r2SCAN+rVV10 predicts that the orthorhombic CrB (010)/cubic TiCoSb (100) interface has a shortest interatomic distance across the interface of 2.01 Å and an interface dipole barrier of 0.232 eV.

r2SCAN+rVV10 gives the tetragonal MnIr (112)/cubic MgAu (110) interface an interfacial work of separation of 2.93 J m⁻², a shortest interatomic distance across the interface of 2.66 Å and a contact potential difference Φ(film) − Φ(substrate) of 0.137 eV.

r2SCAN+rVV10 predicts that the tetragonal MgGeAs2 (101)/monoclinic Ta2O5 (110) interface has an interfacial work of separation of 1.32 J m⁻², a shortest interatomic distance across the interface of 1.94 Å and an interface dipole barrier of 0.858 eV.

r2SCAN+rVV10 with HSE06 band edges gives a CuZn (110)/NaTaO3 (001) stack an n-type barrier height of 0.203 eV.

r2SCAN+rVV10 predicts that the trigonal Ti6O (10-10)/tetragonal K2PdCl4 (001) interface has a shortest interatomic distance across the interface of 2.34 Å and an interface dipole barrier of 1.07 eV.

r2SCAN+rVV10 with HSE06 band edges predicts that orthorhombic BaSiO3 (001)/cubic ZnS (110) has a valence-band edge of the film above that of the substrate of -1.94 eV and a conduction-band edge of the film above that of the substrate of 1.11 eV.

r2SCAN+rVV10 gives the cubic CaO (100)/tetragonal AgInS2 (110) interface an interfacial work of separation of 0.584 J m⁻², a shortest interatomic distance across the interface of 2.15 Å and an interface dipole barrier of -2.25 eV.

r2SCAN+rVV10 gives the cubic Lu2Sn2O7 (110)/cubic Xe (110) interface an interfacial work of separation of 0.153 J m⁻², a shortest interatomic distance across the interface of 3.33 Å and an interface dipole barrier of 0.241 eV.

r2SCAN+rVV10 gives the hexagonal GaN (10-10)/orthorhombic AgCd2GaS4 (110) interface an interfacial work of separation of 0.874 J m⁻², a shortest interatomic distance across the interface of 2.25 Å and an interface dipole barrier of -0.644 eV.

r2SCAN+rVV10 gives the tetragonal CuGaSe2 (110)/cubic MgSc2S4 (110) interface an interfacial work of separation of 0.603 J m⁻², a shortest interatomic distance across the interface of 2.26 Å and an interface dipole barrier of 0.306 eV.

r2SCAN+rVV10 predicts that the (1 0 1) facet of Cu3SnTe4 (I-42m, #121) has a surface formation energy of 0.55 J m⁻².

r2SCAN+rVV10 with HSE06 band edges predicts that cubic Ta (110)/hexagonal Li3P (0001) (remark: this method failed a lab check: a barrier's change between two metals on one substrate) has an n-type barrier height of -0.294 eV and a p-type barrier height of 1.58 eV.

r2SCAN+rVV10 with HSE06 band edges predicts that P63/mmc Ti2AlC(0001) on Pm-3m PbTiO3(110) (remark: this method failed a lab check: a barrier's change between two metals on one substrate) has an n-type barrier height of 0.148 eV and a p-type barrier height of 2.56 eV.

r²SCAN predicts that Fe5Ni (Cmmm) has a V/N of 11.6 Å³ per atom.

r2SCAN+rVV10 gives the trigonal Nd2O2S (01-11)/orthorhombic BaH2 (100) interface an interfacial work of separation of 1.16 J m⁻², a shortest interatomic distance across the interface of 2.36 Å and an interface dipole barrier of -0.158 eV.

r2SCAN+rVV10 with HSE06 band edges gives cubic K2O (110)/orthorhombic CaSnO3 (100) a valence-band edge of the film above that of the substrate of 3.09 eV and a conduction-band edge of the film above that of the substrate of 2.10 eV.